DFT results

When In2Pd3P (Cmcm) is calculated with r2SCAN meta-GGA, the hyperbolic bandwidth is 0.00 eV and the average interband contribution to Im(ε) in the 800–2500 nm range is 30. When LaPdGe3 (I4mm) is calculated with r2SCAN meta-GGA, the hyperbolic bandwidth is 0.00 eV and the average interband contribution to Im(ε) in the 800–2500 nm range is 30.